First-principles data

AuCrGeS3 in Cmcm was studied in r²SCAN, where its field gradient Vzz (Au) equals -41.1 ×10²¹ V/m², its field gradient's asymmetry (Au) equals 0.03, its quadrupole coupling size (Au) equals 544 MHz and its highest NQR line (Au) equals 272 MHz.
Within r²SCAN, Ca3IrZn3 in C2/m is found to have a field gradient Vzz (Ir) of -10.9 ×10²¹ V/m², a field gradient's asymmetry (Ir) of 0.00, a quadrupole coupling size (Ir) of 215 MHz and a highest NQR line (Ir) of 108 MHz.
BiAuO2 in P2_1/m was studied in r²SCAN, where its field gradient Vzz (Au) equals -35.9 ×10²¹ V/m² and its field gradient's asymmetry (Au) equals 0.05.
Within r²SCAN, BaIr2Ga3 in Cmcm is found to have a field gradient Vzz (Ir) of -22.6 ×10²¹ V/m² and a field gradient's asymmetry (Ir) of 0.12.